First-principles data

Compound	System	Theory	Remark	Transition level (1+/1-) below Ec [eV]
N on O's site in amorphous InGaZnO4 of low density (4.75 g/cm³)	at an O site originally bonded to Ga at 1.88 Å, Zn at 2.01 Å, In at 2.26 Å, In at 2.45 Å	DFT (r2SCAN)	a learned potential made the glass; not checked against measurements, and a related check on crystals missed; the RPA puts such levels lower in energy; one site in one model	0.64